Calculated properties

PBE predicts that YInN2 [C2/m, #12] (R-3m site ordering) (remark: doubtful: it includes the strain energy of another functional's geometry) has a relative energy vs. Cm ordering of -5.061 meV per atom.